Q: What does DFT-PBE give for Sn (space group Fd-3m) (at 8 GPa)?
A: The Hill-averaged shear modulus G_H is 23.91 GPa, the VRH-averaged elastic modulus E is 64.25 GPa, the c11 is 89.75 GPa, the c12 is 57.70 GPa and the c44 is 31.27 GPa.
When Sn (I41/amd) at ambient pressure is measured, the Young's modulus is 49.9 GPa (cast). When Sn (cubic, Fd-3m) at ambient pressure is measured, the C11 is 69 GPa (single crystal). When Sn (diamond, Fd-3m) at ambient pressure is measured, the C12 is 29 GPa. When Sn (gray tin, Fd-3m) at ambient pressure is measured, the C44 is 36.2 GPa (300 K). When Sn (tetragonal, I41/amd) at ambient pressure is measured, the shear modulus is 20.38 GPa (polycrystal).

Q: What does EAM (force field) give for PdNi3 (space group P-6m2)?
A: The Hill-averaged shear modulus G_H is 55.05 GPa, the VRH-averaged elastic modulus E is 146.1 GPa, the c11 is 240.5 GPa, the c12 is 124.9 GPa, the c13 is 79.37 GPa and the c33 is 228.3 GPa.

Task: estimate the PBE+D3(BJ) result for CdTe.
Answer: Hill-averaged shear modulus G_H 12.40 GPa, VRH-averaged elastic modulus E 33.67 GPa, c11 49.42 GPa, c12 34.68 GPa and c44 17.56 GPa
Experiment gives it a shear modulus of 13.9 GPa (polycrystal), a Young's modulus of 37 GPa (zincblende), a C11 of 53.5 GPa (300 K), a C12 of 36.1 GPa and a C44 of 19.94 GPa (zincblende, 298 K).

Task: estimate the SevenNet-l3i5 (machine-learned potential) result for ordered Hf0.25Zr0.75N (space group P4/mmm).
Answer: Hill-averaged shear modulus G_H 121.3 GPa, VRH-averaged elastic modulus E 312.9 GPa, c11 402.7 GPa, c12 212.0 GPa, c13 135.7 GPa and c33 463.6 GPa

Q: What does PET-OMat-S (machine-learned potential) give for IrPtCo2Si4 (space group Pm)?
A: The Hill-averaged shear modulus G_H is 85.18 GPa and the VRH-averaged elastic modulus E is 221.9 GPa.

Q: What does PET-OMat-S (machine-learned potential) give for ordered Na0.25K0.75H (space group Pmmm)?
A: The Hill-averaged shear modulus G_H is 11.48 GPa, the VRH-averaged elastic modulus E is 27.60 GPa, the Poisson's ratio (Voigt–Reuss–Hill average) is 0.202, the speed of sound (longitudinal, polycrystalline) is 4.631 km s⁻¹, the polycrystalline shear wave velocity is 2.829 km s⁻¹ and the θ_D from elastic constants is 337.7 K.

Q: What does MACE-MPA-0 (machine-learned potential) give for α-AuTi3?
A: The Hill-averaged shear modulus G_H is 19.75 GPa, the VRH-averaged elastic modulus E is 56.54 GPa, the c11 is 142.8 GPa, the c12 is 133.7 GPa, the c44 is 46.19 GPa and the Poisson's ratio (Voigt–Reuss–Hill average) is 0.431.

Q: What does MACE-MPA-0 (machine-learned potential) give for Ni2PdPtGe4 (space group Pm)?
A: The Hill-averaged shear modulus G_H is 45.55 GPa, the VRH-averaged elastic modulus E is 121.8 GPa, the Poisson's ratio (Voigt–Reuss–Hill average) is 0.336, the speed of sound (longitudinal, polycrystalline) is 4.380 km s⁻¹, the polycrystalline shear wave velocity is 2.175 km s⁻¹ and the θ_D from elastic constants is 292.8 K.